Q: What does PBEsol give for LaPd₇As₂ (1 0 0) (I4/mmm, No. 139) (thickness t = 4.1 Å)?
A: The E_vac − EF is 4.07 eV.